Na2Ra3HgAs2S2 in P-3m1
functional: r²SCANh
volume per atom: 33.6 Å³/atom

Ti-Co-Cu compound Ti₃Co₄Cu in R3̄m
functional: r²SCAN
volume per atom: 12.5 Å³/atom

Sn3O2F2 in Cmc21
functional: r²SCAN
volume per atom: 18.3 Å³/atom

As6 Se17 Ta49 in P1
functional: r²SCAN+rVV10
volume per atom: 18.5 Å³/atom